First-principles data

stannite-type CZGSe, Na-for-Cu substitution (Na_Cu), on 1 of 8 sublattice sites by DFT-PBEsol -> substitutional energy -0.74 eV
La4PdPt7Ag2Ga6 (space group I-42m, No. 121) by DFT-PBEsol -> E_form -0.84 eV atom⁻¹
Ga2SSeTe(010) surface (space group Cm, No. 8), 9.7 Å slab by MS1 -> IP 5.69 eV
Nb2Rh(100) surface (space group I4/mcm, No. 140), 12.4 Å slab by SCAN+rVV10 (remark: doubtful: it includes the strain energy of another functional's geometry) -> γ_surf 2.81 J/m^2
MgHgZnS3 (space group Imm2) by DFT-HSE06 -> E_form -0.89 eV atom⁻¹
IrRhPd(10-10) surface (space group P-3m1, No. 164), 9.4 Å slab by DFT-PBEsol -> workfunction 5.20 eV
CsGaBr4 (space group Pnma), neutral Ga vacancy, 24-atom cell, from the pure elements by DFT-HSE06 (remark: doubtful: it includes the strain energy of another functional's geometry) -> ΔEf 5.27 eV
HfVO4 (space group P2/c, No. 13) by DFT-PBEsol -> mean density of states in a window of roughly ±0.4 eV centred on EF 0.324 states/eV per atom, spin polarization near EF 96.42 %, isotropic shear modulus μ (Hill approximation) 101.7 GPa, Young's modulus E in the Hill approximation 267.2 GPa, max. atomic spin moment ms 0.799 μ_B, polycrystalline Poisson's ratio ν (Hill average) 0.314
Sr2AuAl (space group R3m, No. 160) by DFT-PBEsol -> mean density of states in a window of roughly ±0.2 eV centred on EF 0.858 states/eV per atom, isotropic shear modulus μ (Hill approximation) 10.02 GPa, Young's modulus E in the Hill approximation 26.20 GPa, single-crystal elastic constant C11 58.57 GPa, single-crystal elastic constant C12 23.50 GPa, single-crystal elastic constant C13 12.95 GPa
Ni2AuCuSn4(10-10) surface (space group P-3m1, No. 164), 7.0 Å slab by DFT-PBEsol -> mean density of states in a window of roughly ±0.2 eV centred on EF 0.567 states/eV per atom
Li2H8AsPC2O6 (space group P21) by DFT-PBEsol (remark: doubtful: it includes the strain energy of another functional's geometry) -> E_form -1.09 eV atom⁻¹
Al5Ge (space group Cmmm, No. 65), neutral Ge on the Al site (Ge_Al) (site 3 of 3), 36 atoms per supercell by optB86b-vdW -> mean density of states in a window of roughly ±0.4 eV centred on EF 0.404 states/eV per atom
LaPd2Sb2(100) surface (space group P4/nmm, No. 129), 9.3 Å slab by DFT-r2SCAN -> γ_surf 0.79 J/m^2
La3Zn2(101) surface (space group I4/mmm, No. 139), 3.7 Å slab by HISS -> mean density of states in a window of roughly ±0.2 eV centred on EF 1.202 states/eV per atom
WPt5 (space group Cmmm, No. 65) by DFT-r2SCAN -> calculated E_gap 0.00 eV
CaPS3, neutral Ca vacancy defect (Vac_Ca) in a sheet, 40 atoms per supercell by HISS (remark: doubtful) -> EA 7.20 eV
Al2SbP (space group I-42d) by r2SCAN+rVV10 (remark: doubtful: it includes the strain energy of another functional's geometry) -> mixing energy relative to AlP and AlSb in the P42/mnm structure 75.29 meV per atom
Y8InSe4 (space group I4/m), (101) surface, 7.5 Å film by DFT-HSE06 -> mean density of states in a window of roughly ±0.2 eV centred on EF 0.513 states/eV per atom
InGaSe2 (space group Pmm2), Pb substituting for Ga (site 2 of 2), 1 in 8 by DSH -> calculated maximum gap around the Fermi energy 0.472 eV, calculated ε(lowest unoccupied) − ε(highest occupied) 0.000 eV
TaNi6Cu5 (space group P2/m) by EAM (force field) (remark: without LO-TO splitting) -> highest Γ-point phonon frequency 299 1/cm
Hf4SSe7 (space group Pm) by HISS -> calculated maximum gap around the Fermi energy 1.484 eV, calculated ε(lowest unoccupied) − ε(highest occupied) 1.484 eV
α-lithia(110) surface, 8.1 Å slab by PBEsol+D3(BJ) -> EA 1.43 eV
ilmenite-type zinc metagermanate(10-11) surface, 8.2 Å slab by r2SCAN+D3(BJ) -> calculated E_gap 2.42 eV
ZrV4W (space group F-43m), neutral V vacancy, 24-atom cell by DFT-r2SCAN -> maximum host-atom displacement Δr_max 0.146 Å